{"compound": "amorphous La–Hf–Zr–Sc–O (18.2 at.% La, 8.5 at.% Hf, 5.9 at.% Zr, 4.5 at.% Sc and 62.9 at.% O)", "method": "DFT-r2SCAN", "remark": "a learned potential made the glass", "static relative permittivity": 22.4}
{"compound": "amorphous Hf–Si–O–N (20 at.% Hf, 16.3 at.% Si, 45.9 at.% O and 17.8 at.% N)", "method": "DFT-r2SCAN", "remark": "a learned potential made the glass", "static relative permittivity": 12.7}
{"compound": "amorphous Zr–Ti–Al–O (14.5 at.% Zr, 13.1 at.% Ti, 6.9 at.% Al and 65.5 at.% O)", "method": "DFT-r2SCAN", "remark": "a learned potential made the glass", "static relative permittivity": 22.8}
{"compound": "amorphous SiAsTe (atomic ratio Si:As:Te = 27:20:53)", "method": "DFT-r2SCAN", "remark": "a learned potential made the glass", "static relative permittivity": 12.6}
{"compound": "amorphous Si–Ti–Ge–K–O (17.5 at.% Si, 7.7 at.% Ti, 6.3 at.% Ge, 3.5 at.% K and 64.9 at.% O)", "method": "DFT-r2SCAN", "remark": "a learned potential made the glass", "static relative permittivity": 6.34}
{"compound": "amorphous Si53N30H17 at 2.178 g/cm³", "method": "DFT-r2SCAN", "remark": "a learned potential made the glass", "static relative permittivity": 8.73}
{"compound": "amorphous GeSiTe (atomic ratio Ge:Si:Te = 17:29:54)", "method": "DFT-r2SCAN", "remark": "a learned potential made the glass", "static relative permittivity": 14.5}
{"compound": "amorphous Ge–Hf–O (27.3 at.% Ge, 6 at.% Hf and 66.7 at.% O)", "method": "DFT-r2SCAN", "remark": "a learned potential made the glass", "static relative permittivity": 8.09}
{"compound": "amorphous Hf–Mg–O (30.3 at.% Hf, 4.5 at.% Mg and 65.2 at.% O)", "method": "DFT-r2SCAN", "remark": "a learned potential made the glass", "static relative permittivity": 19.6}
{"compound": "amorphous Hf–Si–Zr–O–N (21.8 at.% Hf, 8.6 at.% Si, 5.4 at.% Zr, 49.4 at.% O and 14.8 at.% N)", "method": "DFT-r2SCAN", "remark": "a learned potential made the glass", "static relative permittivity": 17.2}
{"compound": "amorphous Si–B–Al–O (18.5 at.% Si, 14.5 at.% B, 3.3 at.% Al and 63.7 at.% O)", "method": "DFT-r2SCAN", "remark": "a learned potential made the glass", "static relative permittivity": 3.87}
{"compound": "amorphous GeSiTeSe (atomic ratio Ge:Si:Te:Se = 22:27:23:28)", "method": "DFT-r2SCAN", "remark": "a learned potential made the glass", "static relative permittivity": 12.2}
{"compound": "amorphous Si–Hf–Al–O–N (18.2 at.% Si, 11.5 at.% Hf, 7.4 at.% Al, 47.1 at.% O and 15.7 at.% N)", "method": "DFT-r2SCAN", "remark": "a learned potential made the glass", "static relative permittivity": 9.98}
{"compound": "amorphous Sn57Ga25In18 oxide", "method": "DFT-r2SCAN", "remark": "a learned potential made the glass", "static relative permittivity": 13.8}
{"compound": "amorphous GeSiSe (atomic ratio Ge:Si:Se = 5:35:60)", "method": "DFT-r2SCAN", "remark": "a learned potential made the glass", "static relative permittivity": 7.07}
{"compound": "amorphous Hf87Si13 oxynitride with 7% N", "method": "DFT-r2SCAN", "remark": "a learned potential made the glass", "static relative permittivity": 18.1}
{"compound": "amorphous Hf–Mg–Al–O (19.7 at.% Hf, 13.2 at.% Mg, 5.8 at.% Al and 61.3 at.% O)", "method": "DFT-r2SCAN", "remark": "a learned potential made the glass", "static relative permittivity": 15.9}
{"compound": "amorphous La–Zr–Hf–O (21 at.% La, 10.7 at.% Zr, 5.2 at.% Hf and 63.2 at.% O)", "method": "DFT-r2SCAN", "remark": "a learned potential made the glass", "static relative permittivity": 23.9}
{"compound": "amorphous Y–Nb–Al–La–O (18.4 at.% Y, 8.1 at.% Nb, 7.4 at.% Al, 2.9 at.% La and 63.2 at.% O)", "method": "DFT-r2SCAN", "remark": "a learned potential made the glass", "static relative permittivity": 20.6}
{"compound": "amorphous Nb48La45Si7 oxide", "method": "DFT-r2SCAN", "remark": "a learned potential made the glass", "static relative permittivity": 19.3}
{"compound": "amorphous Sn77Ge23 oxide", "method": "DFT-r2SCAN", "remark": "a learned potential made the glass", "static relative permittivity": 13.8}
{"compound": "amorphous Zr–Al–O (21.7 at.% Zr, 13.9 at.% Al and 64.3 at.% O)", "method": "DFT-r2SCAN", "remark": "a learned potential made the glass", "static relative permittivity": 18.8}
{"compound": "amorphous SiSeS (atomic ratio Si:Se:S = 25:61:14)", "method": "DFT-r2SCAN", "remark": "a learned potential made the glass", "static relative permittivity": 5.70}
{"compound": "amorphous Al–Ta–Hf–O (15 at.% Al, 10.6 at.% Ta, 8.5 at.% Hf and 65.9 at.% O)", "method": "DFT-r2SCAN", "remark": "a learned potential made the glass", "static relative permittivity": 13.8}
{"compound": "amorphous Hf–Zr–Ba–O (14.3 at.% Hf, 14.3 at.% Zr, 7.1 at.% Ba and 64.3 at.% O)", "method": "DFT-r2SCAN", "remark": "a learned potential made the glass", "static relative permittivity": 18.9}
{"compound": "amorphous Ga40Zn36In24 oxide", "method": "DFT-r2SCAN", "remark": "a learned potential made the glass", "static relative permittivity": 13.0}
{"compound": "amorphous La–Zr–O (21.4 at.% La, 15.5 at.% Zr and 63.1 at.% O)", "method": "DFT-r2SCAN", "remark": "a learned potential made the glass", "static relative permittivity": 24.7}
{"compound": "amorphous Zn–In–Sn–O (28.2 at.% Zn, 7.9 at.% In, 7.9 at.% Sn and 55.9 at.% O)", "method": "DFT-r2SCAN", "remark": "a learned potential made the glass", "static relative permittivity": 14.3}
{"compound": "amorphous Si–La–Zn–O (20.6 at.% Si, 11.8 at.% La, 4.4 at.% Zn and 63.2 at.% O)", "method": "DFT-r2SCAN", "remark": "a learned potential made the glass", "static relative permittivity": 11.3}
{"compound": "amorphous Al47Zr30Hf15Si8 oxide", "method": "DFT-r2SCAN", "remark": "a learned potential made the glass", "static relative permittivity": 14.1}
{"compound": "amorphous In–Hf–Si–O (21.8 at.% In, 8.9 at.% Hf, 6.3 at.% Si and 63 at.% O)", "method": "DFT-r2SCAN", "remark": "a learned potential made the glass", "static relative permittivity": 14.1}
{"compound": "amorphous Hf88Ta7La5 oxide", "method": "DFT-r2SCAN", "remark": "a learned potential made the glass", "static relative permittivity": 18.8}